Formula & Space group & Case & Functional & Remark & Result \\
\hline
(010)-oriented ZnHgMg$_{2}$O$_{4}$ surface & Amm2 & t$_{film}$ = 12.0 Å & MACE-MPA-0 (machine-learned potential) & - & surface formation energy 0.7 J/m2 \\
(11$\bar{2}$0)-oriented InB$_{3}$P$_{2}$Sb$_{2}$ surface & R3m & t$_{film}$ = 5.6 Å & PET-OMat-S (machine-learned potential) & - & surface formation energy 0.7 J/m2 \\
H$_{2}$CdO$_{2}$ & - & neutral oxygen vacancy in a sheet, periodic cell with 35 atoms & PBEsol & doubtful & IP 4.1 eV \\
GeSiO$_{4}$ & Pmn2$_{1}$ & - & r2SCAN & doubtful: it includes the strain energy of another functional's geometry & formation energy per atom -2.4 eV per atom \\